Simulation summary

## monolayer MoS<sub>2</sub> + 8.6 H/nm² adsorbed, 1.40 nm² slab cell
r2SCAN+rVV10 results
remark: a rebuilt layer, which a real surface needn't reach; from a provisional projection
back-bond strength as mean ICOHP before modification, Mo–S bonds that stay intact at surface Mo bonding to 2 added H: -3.46 eV
mean ICOHP of the intact Mo–S back bonds after modification, for surface Mo bonded to 2 added H: -3.23 eV